Calculated properties

| Crystal | Case | Functional | Remark | Initial-state O 1s binding-energy shift (relative to its element's mean in the defect-free film) [eV] | Initial-state O 1s binding-energy shift (relative to the same atom without the defect) [eV] |
|---|---|---|---|---|---|
| am-InGaZnO4 | O atom (bonded to 3 In and 1 Zn; 3.10 Å from the defect) at interstitial H (charge -1; as a hydroxyl; nearest metals Ga at 2.7 Å, In at 2.8 Å, In at 2.8 Å, Zn at 2.9 Å and In at 2.9 Å) | r²SCAN | not checked against measurements; a learned potential made the glass; it may ionize in a larger cell; metals trap two of the electrons, and in HSE06 such forms are almost never as stable as charge +1; without the cell's charged background, about 0.2 eV higher per unit of positive charge; with the core hole its sign may differ | 0.04 | 0.12 |